La2NbAg [Fm-3m], no spin by r²SCAN => formation energy 0.3 eV per atom
NbMn3Os [P21] by r²SCAN => bulk modulus 124 GPa
NaAgCuAuS2 [I-4m2] by r²SCAN => calculated band gap 1.5 eV
(201) Co5AlSi2 surface [Pbam] by r²SCAN => work function 4.7 eV
RbAu [Fm-3m], temperature: 300 by Boltzmann equation in PET-MAD, on a structure that the potential relaxed and DFT didn't => mean width of the phonons, as a share of their frequency, at 300 K by the Boltzmann equation in a learned potential 5.03 %
Cu2VS2 [P-3m1] by r2SCAN+rVV10 => calculated band gap 1.4 eV
Ti7V6N12 [R-3] by r²SCAN => magnetic moment 0.0 μB per atom
NbNSe [Pmmn] by r2SCAN+rVV10 => formation energy -1.0 eV per atom
Sc3O5 [Pc] by r²SCAN => magnetic moment 0.0 μB per atom
NaSrP [Pnma] by the relaxation of a second structure type (r2SCAN) => calculated change of the functional's gap to the half-Heusler form 0.14 eV, change of volume to the half-Heusler form 14.2 %
Sc2VTe5 [C2/m] by r2SCAN+rVV10 (remark: the magnetic order is undecided) => magnetic moment 0.2 μB per atom
Ir2ReO6 [P42/mnm] by PBEsol => shear modulus 94 GPa, Young's modulus 255 GPa
Al3O4 [P21/c] by r²SCAN => magnetic moment 0.0 μB per atom
MgSi2B12 [Cmc21] by diffusion Monte Carlo on cohesion (with LDA's fixed nodes, against r2SCAN) => correction by diffusion Monte Carlo to the cohesive energy -0.16 eV per atom
Tl4TiO4 [P-1] by r2SCAN+rVV10 => magnetic moment 0.0 μB per atom
(210) Fe2Ni surface [Pnma] by r²SCAN => work function 4.9 eV
Cu11O8(AsO4)2 [P-1] by r2SCANh => largest atomic moment 0.75 μB, magnetisation 0.04 T, lead of parallel spins over the best other order -24 meV per magnetic atom
CaRuInGe2 [Pmmn] by r²SCAN => formation energy -0.4 eV per atom
Cu3GaO3 [C2/m] by r²SCAN => volume 11 Å³ per atom
CuCrTiO4 [P21] by r2SCAN+U => largest atomic moment 2.41 μB, magnetisation 0.00 T, lead of parallel spins over the best other order -11 meV per magnetic atom
Mg2Cd3S5 [Imm2] by r2SCAN+rVV10 => bulk modulus 62 GPa
LuScVFe3 [P63mc], double counting: fixed, bands: pbesol, kelvin: 600 by PBEsol+DMFT at 600 K with a fixed double counting, paramagnetic => paramagnet's gap by DMFT 0.0 eV, mass enhancement by DMFT 2.04, electronic heat capacity coefficient γ by DMFT, per formula unit 65.7 mJ/(mol K²), paramagnet's largest lasting local moment along one axis by DMFT 0.95 μB, largest instantaneous local moment along one axis by DMFT 2.04 μB
GaSbTe3 [C2/m], no spin by r2SCAN+rVV10 => calculated band gap 0.1 eV
VSi2P4 [R3m], double counting: fixed, bands: pbesol, kelvin: 600 by PBEsol+DMFT at 600 K with a fixed double counting, paramagnetic => paramagnet's gap by DMFT 0.0 eV, mass enhancement by DMFT 1.66, electronic heat capacity coefficient γ by DMFT, per formula unit 14.2 mJ/(mol K²), paramagnet's largest lasting local moment along one axis by DMFT 0.58 μB, largest instantaneous local moment along one axis by DMFT 1.86 μB
AlWO5 [P-1] by HSE06+D3 => volume 11 Å³ per atom
Be4As2S [P3m1] by r2SCAN+rVV10 => calculated band gap 0.8 eV
Ti2Zn3Si [Pmc21] by r²SCAN => magnetic moment 0.0 μB per atom
TiGe2N4 [Pnma] by r²SCAN => magnetic moment 0.0 μB per atom
TiGeNbTe4 [R3m] by r2SCAN+rVV10 (remark: the magnetic order is undecided) => largest atomic moment 0.38 μB, magnetisation 0.06 T, size of the spin polarisation at Fermi level 10 %, lead of parallel spins over the best other order 1 meV per magnetic atom
Pd6B [C2/c] by r²SCAN => magnetic moment 0.0 μB per atom
NbP [I41md], (001) surface by r²SCAN => surface energy 2.4 J/m²
K2LiAs3O9 [Pn-3] by r²SCAN => density 4.32 g/cm³, energy above competing phases 100 meV/atom, cohesive energy 4.05 eV/atom